First-principles data

## KLiF2 [I-42d]
r²SCAN0 results
net magnetization: 0.0 Bohr magnetons per atom

## wurtzite-derived Mg2PN3
a fit to the RPA's screening (on r²SCAN's bands) results
reciprocal screening length: 1.40 Å⁻¹

## CsSbB2O6 [Cc]
DFT-HSE06 results
calculated smallest valence-to-conduction band separation at the same k-point: 5.08 eV

## UMn2Si2 [I4/mmm]
DFT-r2SCAN results
mass density: 8.07 g/cm³
energy above the convex hull of competing phases: -78 meV/atom
E_coh: 4.73 eV atom⁻¹
Fermi-level density of states: 0.38 per eV per atom

## Li2LaPd2 [I4/mmm]
DFT-PBEsol results
net magnetization: 0.0 Bohr magnetons per atom

## CaLaFeO4 [I4mm]
DFT-r2SCAN results
V/N: 13 A^3/atom

## Pr3Pt3Bi4 [I-43d]
DFT-r2SCAN results
mass density: 11.65 g/cm³
energy above the convex hull of competing phases: 61 meV/atom
Fermi-level density of states: 0.67 per eV per atom

## Ta3Ni4IrPt2 [Pmmn]
DFT-r2SCAN results
compression modulus: 241 GPa